r²SCAN run on LiPuAs2 in Pm finished: charge-current spin polarization P_j = 1 %
r²SCAN run on Sc2CH2 in P-3m1 finished: interband ε_2 at 3 eV = 5.3, interband ε_2 at 5 eV = 7.4